With RPBE//rev-vdW-DF2, we obtain for MoHCp(CO)3 adsorbed on Mo(110) precovered with 1.7 (Cp) per nm² (slab area 1.75 × 10⁻¹⁴ cm² per cell) (remark: the same calculation in rev-vdW-DF2 missed its lab check on clean surfaces; an adsorbed state may be short-lived; it may split as it lands) an adsorption energy (negative if bound) of -2.77 eV.
Calculations on H2O on Rh(211) with 1.7 hfac nm⁻² preadsorbed (1.78 nm² cell, hfac: hexafluoroacetylacetonate) with optB88-vdW//rev-vdW-DF2 (remark: the same calculation in rev-vdW-DF2 missed its lab check on clean surfaces; the layer rearranges into a lower form than its reference; the search may have missed a lower arrangement of the layer) yield an adsorption energy (negative if bound) of -1.09 eV.
Calculations on CH3OH on the (10-15) face of ruthenium precovered by N,N′-dimethylacetamidinate at 2.4 per nm² (1.69 nm² cell, Me-amd: N,N'-dimethylacetamidinate) with optB88-vdW//rev-vdW-DF2 (remark: the same calculation in rev-vdW-DF2 missed its lab check on clean surfaces) yield an adsorption energy (negative if bound) of -0.78 eV.
With ωB97M-V//r2SCAN+rVV10, we obtain for GeH4 adsorbed on GaN(0001), with OH on three in four of the top Ga atoms and H2O on the rest (coverage 0.95 per nm², intact) (remark: not checked against measurements; the slab has an unscreened polarization field; the surface is metastable, as it has a lower form) an adsorption energy (negative if bound) of -0.23 eV.
With rev-vdW-DF2, we obtain for O2 adsorbed on Ir(111) precovered with 1.2 (Cp) per nm² (1.61 nm² cell) (remark: this method missed its lab check on clean surfaces) an adsorption energy (negative if bound) of -1.61 eV.